LAK ΔSCF on r2SCAN geometries gives an O atom (neighbours Ga at 1.87 Å (which has 4 O), Zn at 1.95 Å (4 O), In at 2.07 Å (4 O); 3.2 Å from the defect) at an O vacancy (charge +2; the missing O was bonded to 1 In and 2 Ga; nearest metals In at 1.9 Å, Ga at 2.2 Å, Ga at 2.7 Å, Ga at 3.4 Å and Ga at 3.5 Å) in amorphous In-Ga-Zn oxide (In:Ga:Zn = 3:2:1) (remark: not checked against measurements; a learned potential made the glass; includes a lasting rearrangement of the glass; without the cell's charged background, about 0.2 eV higher per unit of positive charge) a core-level O 1s binding-energy shift (relative to its element's mean in the defect-free film) of 0.55 eV. PBEsol ΔSCF on r2SCAN+rVV10 geometries predicts that an O atom (in C8H24N4O3Ta; bonded to H and O) of the adsorbed product of the step O-Ta(NMe2)4* + O3 → O-Ta(NMe2)3(NMeCH2-OOOH)* (earlier: Ta(NMe2)5 binds at O-H and loses NMe2 as HNMe2) on α-cristobalite SiO2(101) with 4.9 single silanols per nm² (coverage 0.61 per nm²) (remark: not checked against measurements; the product may have lower forms; less sure, as electrons probably drifted into a level that the hole pulls down) has a core-level O 1s binding-energy shift (relative to O bonded to O in gaseous O3) of -2.46 eV. r2SCAN ΔSCF gives an O atom (neighbours Ga at 1.82 Å (which has 4 O), Ga at 1.84 Å (5 O), Ga at 2.34 Å (4 O); 2.8 Å from the defect) at an O vacancy (charge 0; the missing O was bonded to 3 Ga; nearest metals Ga at 1.7 Å, Ga at 1.7 Å, Ga at 2.1 Å, Ga at 3.1 Å and Ga at 3.2 Å) in Ga2O3 in the amorphous phase (remark: not checked against measurements; a learned potential made the glass) a core-level O 1s binding-energy shift (relative to its element's mean in the defect-free film) of -0.82 eV. r2SCAN ΔSCF predicts that an O atom (neighbours Zn at 2.01 Å (which has 4 O), Zn at 2.02 Å (4 O), In at 2.17 Å (5 O), In at 2.36 Å (5 O); 2.58 Å from the defect) at an O vacancy (charge +2; the missing O was bonded to 2 In and 2 Zn; nearest metals In at 2.4 Å, In at 2.5 Å, Zn at 2.5 Å, Zn at 2.9 Å and Zn at 2.9 Å) in amorphous In-Zn-O with In:Zn = 1:3 (remark: not checked against measurements; a learned potential made the glass; without the cell's charged background, about 0.2 eV higher per unit of positive charge) has a core-level O 1s binding-energy shift (relative to its element's mean in the defect-free film) of 0.54 eV.